Ca3GaAs3 (Pnma): calculated and measured properties

Density. Calculations give 4.01 g/cm³ with r2SCAN, 4.01 g/cm³ with r2SCANh, 4.06 g/cm³ with r2SCAN+rVV10 and 3.98 g/cm³ with HSE06. Measurements give 4.02 g/cm³ (orthorhombic, calculated from X-ray cell).